Calculated properties

formula  case  functional  remark  result
clean (110)-oriented RuAl surface  surface Ru atom (bonded to 6 Al and 4 Ru, and to F of the adsorbate; level with the adsorbate-free surface's top heavy atom; one of 2 alike) beside reacted MoF6 (split into F5Mo (on Al and Ru) and F (on Al and Ru)), adsorbed at a surface density of 1.00 × 10¹⁴ per cm²  RPBE ΔSCF on r2SCAN+rVV10 geometries  its lab check passed, but had no case like this; its calibration, in a metal, may not carry over; other products may be lower  core-level Ru 3d5/2 binding energy (from the Fermi level, calibrated to one measured line) 278.56 eV
Ru(0001)-p(2×2)-O (θ = 1/4, hcp sites)  surface Ru atom (bonded to 9 Ru, and to N of the adsorbate; 1.1 Å below the adsorbate-free surface's top heavy atom) beside intact adsorbed NMe3, adsorbed at a surface density of 0.99 × 10¹⁴ per cm²  PBEsol ΔSCF on r2SCAN+rVV10 geometries  its lab check passed, but had no case like this  core-level Ru 3d5/2 binding energy (from the Fermi level, calibrated to one measured line) 279.68 eV; core-level Ru 3d5/2 binding-energy shift (relative to the substrate's own line) -0.31 eV
p(2×2)-O/Ir(111) (0.25 ML, fcc hollow)  Ru atom (bonded to H and 10 C) of intact adsorbed Ru(EtCp)2, adsorbed at a surface density of 0.98 × 10¹⁴ per cm²  r2SCAN ΔSCF on r2SCAN+rVV10 geometries  its lab check passed, but had no case like this; partly dissociated, with a bond stretched by over 18%; its calibration, in a metal, may not carry over; less sure for a transition metal in a compound  core-level Ru 3d5/2 binding energy (from the Fermi level, calibrated to one measured line) 280.69 eV
Mo(110), with half a layer of O in threefold hollows (2×1)  Ru atom (bonded to 8 C) of intact adsorbed RuCpEt(CO)2, coverage 0.89 per nm²  RPBE ΔSCF on r2SCAN+rVV10 geometries  its lab check passed, but had no case like this; its calibration, in a metal, may not carry over; less sure for a transition metal in a compound  core-level Ru 3d5/2 binding energy (from the Fermi level, calibrated to one measured line) 280.55 eV